compound  space group  method  atomic volume [A^3/atom]
SrAl9ZrO15(BO3)  #176  DFT-r2SCAN  9.4
Y2NiGe6  #64  DFT-r2SCAN  18.9
Ag2HgGeTeSe3  Cm  r2SCAN+rVV10  27.1
MgZn2S3  #36  B3LYP  21.6